Task: estimate the rev-vdW-DF2 result for AlH(CH$_{3}$)$_{2}$(ads) on (Al,Sc)-terminated Al$_{3}$Sc(111) with N(CH$_{3}$)$_{2}$(ads) already present at 4.3 nm⁻² (supercell area of 1.16 nm²).
Answer: net Bader charge on the adsorbate 0.02 e, work function change on adsorption 0.42 eV and highest harmonic wavenumber of the adsorbate 3056 cm-1

Q: What does LAK ΔSCF on r2SCAN geometries give for an O atom (neighbours Ga at 1.88 Å (which has 4 O), In at 2.10 Å (5 O), In at 2.12 Å (5 O); 3.07 Å from the defect) at an O vacancy holding one H (charge -1; as H on metal; the missing O was bonded to 2 In and 1 Ga; nearest metals Ga at 1.9 Å, In at 2.2 Å, In at 2.3 Å, In at 3.0 Å and In at 3.6 Å) in amorphous In-Ga-O with In:Ga = 2:1 (remark: not checked against measurements; a learned potential made the glass; it may ionize in a larger cell; metals trap two of the electrons, and in HSE06 such forms are almost never as stable as charge +1; includes a lasting rearrangement of the glass; without the cell's charged background, about 0.2 eV higher per unit of positive charge)?
A: The core-level O 1s binding-energy shift (relative to its element's mean in the defect-free film) is -0.02 eV.

Q: What does B3LYP-D4/C-PCM give for the third intermediate along the aqueous H$_{3}$PO$_{4}$ etching pathway of SiO$_{2}$, modeled as Si-O bond cleavage in the SiF$_{3}$-OSi(OH)$_{3}$ cluster (1 further explicit water, etchant at 1 mol/L, associative path; at this point: adduct)?
A: The Si-O distance (bond to the leaving group) is 1.948 Å.

Q: What does rev-vdW-DF2//r2SCAN+rVV10 give for the reaction GeH4(g) → GeH3* + H* (dissociative adsorption; GeH3 goes to the Al atom and H to the As atom) at two bonded surface atoms (bare Al and bare As) on AlAs(110) (clean surface) (cell area 1.36 nm²) (remark: not checked against measurements)?
A: The adsorption energy before reaction (negative if bound) is -0.40 eV, the reaction energy (from the separated reactants to the product) is 0.01 eV and the reaction energy (from the separated reactants to the product, at the best site found) is -0.73 eV.

Q: What does r2SCAN+rVV10 give for the band of the antisymmetric Mo-O stretch of O bonded to Ga and Mo (mixed with the Ga-O stretch of O bonded to Ga and Mo; one mode per cell) at the reacting site after the step MoO2Cl2 → MoO2Cl* + Cl* on adsorbate-free β-Ga$_{2}$O$_{3}$(010) surface (1.4 nm² surface cell) (remark: other bonds also changed, which the equation doesn't show; the product may have lower forms)?
A: The mean length of the stretching bonds is 1.812 Å, the Cartesian force constant between the bond's two atoms (along the bond) is 27.1 eV/Å² and the share of the named motion in the band is 78 %.

Task: estimate the PW6B95-D3(BJ)//ωB97X-D3(BJ) result for the gas-phase ligand exchange Ti(CH3)Cl3 + Al(C2H5)3 → Ti(C2H5)Cl3 + Al(C2H5)2(CH3) (remark: not checked against measurements).
Answer: reaction enthalpy at 298 K -15.2 kJ/mol

Task: estimate the r2SCAN+rVV10 result for the band of the antisymmetric Ti-O stretch of O bonded to three Ru and Ti (mixed with the Ru-O stretch of O bonded to three Ru and Ti; symmetric Ti-N stretch of N bonded to two C and Ti; one mode per cell) at the reacting site after the step Ti(NMe2)4 → Ti(NMe2)3* + NMe2* on Ru(0001) with hcp-site O at one-quarter-monolayer coverage in a (2×2) arrangement (1.0 nm² surface cell) (remark: the product may have lower forms).
Answer: mean length of the stretching bonds 1.965 Å, Cartesian force constant between the bond's two atoms (along the bond) 7.6 eV/Å² and share of the named motion in the band 31 %

Task: estimate the DFT-HSE06 result for the complex formed by Al incorporated on the Zr sublattice and C incorporated on the O sublattice in monoclinic ZrO$_{2}$ (charge state 0, total spin 1/2, O site with CN = 3 (avg. O–Zr 2.09 Å), point group ≈ C1) (remark: this charge is never the stable one).
Answer: net spin on all the Al atoms 0.01 electrons, net spin on all the C atoms 0.73 electrons, net spin on all the O atoms 0.21 electrons and net spin on all the Zr atoms 0.06 electrons